First-principles data

| Formula | Case | Theory | Remark | Estimated outward kinetic energy E_k retained by GaClO after ejection by a recoil of 10.31 eV [eV] | Estimated outward kinetic energy E_k retained by GaClO after ejection by a recoil of 11.03 eV [eV] |
|---|---|---|---|---|---|
| rearranged form of bare β-Ga2O3(010), then modified (O replaced by 2 Cl: 0.7 per nm²) | recoil ejection of GaCl from the surface, collective kick of the GaCl unit (shared ligands in) along the surface normal, outward, 3 Ga–O and 1 Cl–Ga bonds to the surface, Ga at −0.93 Å relative to the highest atom, 1.37 nm² cell, 0 K | r2SCAN molecular dynamics | not checked against measurements | 0.37 | 1.40 |